Ti2SnGeO8 (Cmmm) / PET-OMAD-S (machine-learned potential) / Voigt–Reuss–Hill shear modulus: 96.12 GPa / E_VRH: 249.7 GPa / Voigt-Reuss-Hill Poisson ratio ν_VRH: 0.299 / aggregate compressional wave velocity V_P: 7.847 km/s / speed of sound (shear waves, polycrystal): 4.204 km/s / θ_D from elastic constants: 637.1 K
ZrTiS4 (P-3m1), biaxial ε_∥ = -0.75%, (0001) plane / r²SCAN+rVV10 / computed band gap: 0.5 eV
MgZnCdS3 (P1) / DFT (r2SCAN) / speed of sound (shear waves, polycrystal): 2.510 km/s / θ_D from elastic constants: 297.7 K
BaCuZnSn (R3m), in the BaCuZnAl lattice / SevenNet-0 (machine-learned potential) / lowest Γ-point phonon frequency excluding acoustic modes (imaginary reported as negative): 69.34 cm⁻¹
ScAlF6 (Fm-3m) / DFT-PBEsol / computed direct band gap: 6.680 eV
InAlPAs (R3m), +3% biaxial strain in the (0001) plane / DFT (r2SCAN) / cell parameter a: 4.219 Å / c-axis lattice parameter: 19.72 Å / density: 4.060 g/cm³ / mean NN distance: 2.458 Å / shortest In nearest-neighbour distance: 2.577 Å / longest In–X distance (X = first-shell neighbor): 2.649 Å
Sr2Au4ZnAgAl4 (C2/m), 2 GPa / r²SCAN+D4 / volume per atom: 20 A^3/atom
Sr4SnTe5 (R-3m) / r²SCAN+rVV10 / enthalpy of formation: -1.7 eV per atom